DFT results

Compound & System & Theory & Remark & Result \\
\hline
amorphous In-Ga-Zn-O (In:Ga:Zn = 1:1:4) & O atom (bonded to 2 In and 2 Zn; to 2 In and 1 Zn without the defect; 3.46 Å from the defect) at an O vacancy with one H 3.8 Å away (charge -1; as H on metal; the missing O was bonded to 1 In, 1 Ga and 2 Zn; the metals nearest to the vacant site are Zn at 1.6 Å, In at 1.6 Å, Zn at 2.1 Å, Zn at 2.4 Å and Ga at 2.9 Å) & r²SCAN & not checked against measurements; a learned potential made the glass; it may ionize in a larger cell; metals trap two of the electrons, and in HSE06 such forms are almost never as stable as charge +1; without the cell's charged background, about 0.2 eV higher per unit of positive charge; with the core hole its sign may differ & initial-state O 1s binding-energy shift (relative to its element's mean in the defect-free film) -0.46 eV; initial-state O 1s binding-energy shift (relative to the same atom without the defect) 0.27 eV \\
amorphous InZnO_x (In/Zn = 1/2) & O atom (of a hydroxyl; neighbours Zn at 2.04 Å (which has 4 O), In at 2.16 Å (6 O), Zn at 2.20 Å (5 O); H at 0.974 Å; 0.97 Å from the defect) at interstitial H (charge +1; as a hydroxyl; nearest metals Zn at 2.4 Å, Zn at 2.5 Å, Zn at 2.5 Å, In at 2.6 Å and Zn at 2.6 Å) & r²SCAN & not checked against measurements; a learned potential made the glass; without the cell's charged background, about 0.2 eV higher per unit of positive charge; with the core hole its sign may differ & initial-state O 1s binding-energy shift (relative to its element's mean in the defect-free film) 1.36 eV; initial-state O 1s binding-energy shift (relative to the same atom without the defect) 1.67 eV \\
amorphous GaZnO_x (Ga/Zn = 5/1) & O atom (bonded to 3 Ga; 3.00 Å from the defect) at interstitial H (charge -1; as a hydroxyl; nearest metals Ga at 2.5 Å, Zn at 2.6 Å, Ga at 2.7 Å, Zn at 2.8 Å and Ga at 3.0 Å) & r²SCAN & not checked against measurements; a learned potential made the glass; metals trap two of the electrons; without the cell's charged background, about 0.2 eV higher per unit of positive charge; with the core hole its sign may differ & initial-state O 1s binding-energy shift (relative to its element's mean in the defect-free film) 0.49 eV; initial-state O 1s binding-energy shift (relative to the same atom without the defect) 0.12 eV \\
amorphous In-Ga-Zn-O (In:Ga:Zn = 1:4:1) & O atom (of a hydroxyl; neighbours Ga at 1.87 Å (which has 4 O), In at 2.25 Å (6 O); H at 0.971 Å; 0.97 Å from the defect) at interstitial H (charge +1; as a hydroxyl; nearest metals Ga at 2.3 Å, In at 2.8 Å, Ga at 3.0 Å, Zn at 3.1 Å and Ga at 3.2 Å) & r²SCAN & not checked against measurements; a learned potential made the glass; includes a lasting rearrangement of the glass; without the cell's charged background, about 0.2 eV higher per unit of positive charge; with the core hole its sign may differ & initial-state O 1s binding-energy shift (relative to its element's mean in the defect-free film) 0.70 eV; initial-state O 1s binding-energy shift (relative to the same atom without the defect) 1.47 eV \\
InGaZnO4 (amorphous, low density, 4.75 g/cm³) & O atom (bonded to 1 In and 2 Zn; 2.84 Å from the defect) at interstitial H (charge +1; as a hydroxyl; nearest metals Ga at 2.4 Å, Zn at 2.6 Å, In at 2.7 Å, Ga at 3.2 Å and Zn at 3.3 Å) & r²SCAN & not checked against measurements; a learned potential made the glass; includes a lasting rearrangement of the glass; without the cell's charged background, about 0.2 eV higher per unit of positive charge; with the core hole its sign may differ & initial-state O 1s binding-energy shift (relative to its element's mean in the defect-free film) -0.30 eV; initial-state O 1s binding-energy shift (relative to the same atom without the defect) 0.01 eV \\
amorphous GaZnO_x (Ga/Zn = 1/1) & O atom (bonded to 2 Ga and 1 Zn; 2.35 Å from the defect) at interstitial H (charge -1; as a hydroxyl; nearest metals Ga at 2.4 Å, Ga at 2.6 Å, Zn at 2.7 Å, Ga at 2.8 Å and Ga at 2.8 Å) & r²SCAN & not checked against measurements; a learned potential made the glass; metals trap two of the electrons; without the cell's charged background, about 0.2 eV higher per unit of positive charge; with the core hole its sign may differ & initial-state O 1s binding-energy shift (relative to its element's mean in the defect-free film) 0.39 eV; initial-state O 1s binding-energy shift (relative to the same atom without the defect) -0.13 eV \\
amorphous InZnO_x (In/Zn = 5/1) & O atom (bonded to 3 In and 1 Zn; to 4 In and 1 Zn without the defect; 3.41 Å from the defect) at interstitial H (charge -1; as a hydroxyl; nearest metals In at 2.6 Å, In at 2.7 Å, In at 2.7 Å, In at 3.0 Å and In at 3.1 Å) & r²SCAN & not checked against measurements; a learned potential made the glass; it may ionize in a larger cell; metals trap two of the electrons, and in HSE06 such forms are almost never as stable as charge +1; includes a lasting rearrangement of the glass; without the cell's charged background, about 0.2 eV higher per unit of positive charge; with the core hole its sign may differ & initial-state O 1s binding-energy shift (relative to its element's mean in the defect-free film) 0.09 eV; initial-state O 1s binding-energy shift (relative to the same atom without the defect) -0.18 eV \\
amorphous InZnO_x (In/Zn = 2/1) & O atom (neighbours Zn at 2.00 Å (which has 4 O), In at 2.19 Å (6 O), In at 2.27 Å (6 O), In at 2.28 Å (6 O)), no defects, quench #6 & r²SCAN & not checked against measurements; a learned potential made the glass & initial-state O 1s binding-energy shift (relative to its element's mean in the defect-free film) 0.20 eV \\
amorphous GaZnO_x (Ga/Zn = 1/2) & O atom (bonded to 1 Ga and 3 Zn; 2.64 Å from the defect) at an O vacancy holding one H (charge -1; as H on metal; the missing O was bonded to 1 Ga and 3 Zn; nearest metals Zn at 1.3 Å, Ga at 1.7 Å, Zn at 2.0 Å, Zn at 2.1 Å and Zn at 3.2 Å) & r²SCAN & not checked against measurements; a learned potential made the glass; it may ionize in a larger cell; metals trap two of the electrons, and in HSE06 such forms are almost never as stable as charge +1; without the cell's charged background, about 0.2 eV higher per unit of positive charge; with the core hole its sign may differ & initial-state O 1s binding-energy shift (relative to its element's mean in the defect-free film) 0.21 eV; initial-state O 1s binding-energy shift (relative to the same atom without the defect) 0.03 eV \\
amorphous In-Ga-Zn-O (In:Ga:Zn = 1:1:2) & O atom (bonded to 3 In and 1 Zn; 3.26 Å from the defect) at interstitial H (charge +1; as a hydroxyl; nearest metals In at 2.7 Å, In at 2.8 Å, Zn at 2.9 Å, Zn at 2.9 Å and Ga at 3.1 Å) & r²SCAN & not checked against measurements; a learned potential made the glass; without the cell's charged background, about 0.2 eV higher per unit of positive charge; with the core hole its sign may differ & initial-state O 1s binding-energy shift (relative to its element's mean in the defect-free film) 0.36 eV; initial-state O 1s binding-energy shift (relative to the same atom without the defect) 0.02 eV \\
amorphous In-Ga-Zn-O (In:Ga:Zn = 5:1:3) & O atom (bonded to 2 In, 1 Ga and 1 Zn; 3.35 Å from the defect) at an O vacancy holding one H (charge -1; as H on metal; the missing O was bonded to 3 In and 1 Zn; nearest metals In at 1.6 Å, In at 2.0 Å, Zn at 2.1 Å, In at 2.7 Å and In at 3.4 Å) & r²SCAN & not checked against measurements; a learned potential made the glass; it may ionize in a larger cell; metals trap two of the electrons, and in HSE06 such forms are almost never as stable as charge +1; without the cell's charged background, about 0.2 eV higher per unit of positive charge; with the core hole its sign may differ & initial-state O 1s binding-energy shift (relative to its element's mean in the defect-free film) -0.03 eV; initial-state O 1s binding-energy shift (relative to the same atom without the defect) 0.02 eV \\
amorphous InGaO_x (In/Ga = 1/2) & O atom (bonded to 1 In and 2 Ga; 3.92 Å from the defect) at an O vacancy holding one H (charge -1; as H on metal; the missing O was bonded to 2 In and 1 Ga; nearest metals In at 1.9 Å, In at 1.9 Å, Ga at 1.9 Å, In at 3.3 Å and Ga at 3.5 Å) & r²SCAN & not checked against measurements; a learned potential made the glass; metals trap two of the electrons, and in HSE06 such forms are almost never as stable as charge +1; without the cell's charged background, about 0.2 eV higher per unit of positive charge; with the core hole its sign may differ & initial-state O 1s binding-energy shift (relative to its element's mean in the defect-free film) -0.49 eV; initial-state O 1s binding-energy shift (relative to the same atom without the defect) -0.29 eV \\